Simulation summary

HSE06 ΔSCF on r2SCAN geometries run on zinc-blende InP, Be incorporated on the In sublattice, charge -1, atom: P with 1 Be at 2.24 Å and 3 In at 2.56 Å, 2.2 Å from the defect (remark: such values missed their lab check, which had only other elements; one k-point can split like atoms by about 0.3 eV) finished: P 2p binding energy shift with respect to the pristine bulk = -0.37 eV